Calculated properties

Task: estimate the SevenNet-l3i5 (machine-learned potential) result for TaW2Mo (space group C2/m).
Answer: bulk modulus B 279 GPa

Q: What does DFT (LDA) give for the zinc oxide ZnO (space group F-43m, cubic) ([110] axis strained uniaxially by -0.8%)?
A: The strain-induced change in total energy is 0.264 meV/atom and the uniaxial stress (tension positive) is -0.914 GPa.